SevenNet-l3i5 (machine-learned potential) gives LiO3Sb (space group R-3c, #167) a shear modulus (Hill average) of 90.72 GPa, a Young's modulus (Hill average) of 225.6 GPa, an elastic constant C11 of 277.2 GPa, an elastic constant C12 of 87.32 GPa, an elastic constant C13 of 92.00 GPa and an elastic constant C33 of 227.8 GPa.
r2SCAN predicts that C6H28N6S6Si2 (space group P-1, #2) (remark: doubtful) has a hole mass (harmonic mean over directions) of 6.695 m_e.
WC predicts that Pb4ZnS5 (space group I4) (on the lattice of Pb4CdS5) has a mean electron mass of 0.27 electron masses.
r2SCAN+D3(BJ)-ATM predicts that Ag3BaGa4PdSr (space group I212121, #24) (ε_[001] = +3%, uniaxial) has a density of states within about 0.4 eV of the Fermi level of 0.506 states/eV per atom.